| formula | symmetry | method | remark | result |
|---|---|---|---|---|
| ordered Sc$_{0.5}$In$_{0.25}$Ga$_{0.25}$N | P4mm, tetragonal | WC | - | calculated band gap E$_{g}$ 0.31 eV |
| Rb2NaLi3H6 | C2 | r²SCAN | doubtful: the cell and its end members may not have kept one structure | energy of mixing ΔE$_{mix}$ (reference states: RbNa$_{2}$H$_{3}$ and RbLi$_{2}$H$_{3}$, both in space group Immm) 11.07 meV/atom |